Simulation summary

formula	system	method	result
gaseous IrO2(OH)	name: hydroxodioxoiridium	ωB97M-V//ωB97X-D3(BJ)	Ir 5d component of the MO emptied upon vertical ionization 54 %; O 2p component of the MO emptied upon vertical ionization 41 %; RMS radius of the vertically ionized orbital 1.5 Å
gaseous IrF2(NH2)	name: amidodifluoroiridium	ωB97M-V//ωB97X-D3(BJ)	Ir 5d component of the MO emptied upon vertical ionization 80 %; F 2p component of the MO emptied upon vertical ionization 19 %; RMS radius of the vertically ionized orbital 1.2 Å
gaseous IrH(CO)2	name: dicarbonylhydridoiridium	ωB97M-V//ωB97X-D3(BJ)	Ir 5d component of the MO emptied upon vertical ionization 75 %; Ir 6s component of the MO emptied upon vertical ionization 18 %; RMS radius of the vertically ionized orbital 1.3 Å
gaseous IrOF4	name: tetrafluorooxoiridium	ωB97M-V//ωB97X-D3(BJ)	Ir 5d component of the MO emptied upon vertical ionization 44 %; O 2p component of the MO emptied upon vertical ionization 33 %; F 2p component of the MO emptied upon vertical ionization 23 %; RMS radius of the vertically ionized orbital 1.4 Å
gaseous IrH(CO)3	name: tricarbonylhydridoiridium	ωB97M-V//ωB97X-D3(BJ)	Ir 5d component of the MO emptied upon vertical ionization 79 %; Ir 6s component of the MO emptied upon vertical ionization 19 %; RMS radius of the vertically ionized orbital 1.2 Å
gaseous Ir(acac)(C2H4)	name: (acetylacetonato)(ethylene)iridium	ωB97M-V//ωB97X-D3(BJ)	Ir 5d component of the MO emptied upon vertical ionization 81 %; Ir 6s component of the MO emptied upon vertical ionization 13 %; RMS radius of the vertically ionized orbital 1.3 Å